Simulation summary

TiN(001)/amorphous HfO2/TiN(001) with an excess of 5.2 O atoms nm⁻², Ti atom (bonded to 5 N at 1.99 to 2.25 Å and 1 O at 2.06 Å; bonded to the added N; in the electrode's outer plane) at interstitial N (1.2 Å outside the electrode's outer plane) in a stack / LAK ΔSCF on r²SCAN geometries (remark: atoms' shifts narrowly missed their lab check; one small model of the interface; the stack has a lower, rebuilt form; includes a wider rearrangement of the stack) / core-level Ti 2p binding-energy shift (relative to the same atom without the defect) -0.32 eV